Computed values

PBEsol on rescaled r²SCAN geometries predicts that a free-standing (010) nanofilm (thickness 0.18 nm) of orthorhombic platinum silicide [Pnma, orthorhombic] (1 monolayer) (remark: not checked against measurements; as cut, the layer is separate chains rather than a bonded sheet; partly reconstructed from the ideal cut) has an energy per atom relative to the bulk crystal at 0 K of 1.900 eV atom⁻¹ and a (E − E<sub>bulk</sub>)/A at 0 K (A the nominal surface area) of 1.84 J/m².
PBEsol on rescaled r²SCAN geometries predicts that a free-standing (100) nanofilm (thickness 1.16 nm) of tetragonal tantalum phosphide [I4<sub>1</sub>md, tetragonal] (thickness of 7 atomic planes) (remark: not checked against measurements) has an energy per atom relative to the bulk crystal at 0 K of 0.516 eV atom⁻¹ and a (E − E<sub>bulk</sub>)/A at 0 K (A the nominal surface area) of 3.09 J/m².
PBEsol on rescaled r²SCAN geometries gives a freestanding 1.17-nm-diameter nanowire oriented along the [100] direction of cubic ruthenium aluminide [Pm-3m, cubic] (24 atoms per unit cell, composition Al<sub>12</sub>Ru<sub>12</sub>) (remark: not checked against measurements) an energy per atom relative to the bulk crystal at 0 K of 0.803 eV atom⁻¹ and a (E − E<sub>bulk</sub>)/A at 0 K (A the nominal surface area) of 2.84 J/m².
r²SCAN predicts that a freestanding 0.87-nm-diameter nanowire oriented along the [100] direction of cubic gold [Fm-3m, cubic] (14 atoms per unit cell) (remark: not checked against measurements; partly reconstructed from the ideal cut) has an energy per atom relative to the bulk crystal at 0 K of 0.592 eV atom⁻¹ and a (E − E<sub>bulk</sub>)/A at 0 K (A the nominal surface area) of 1.18 J/m².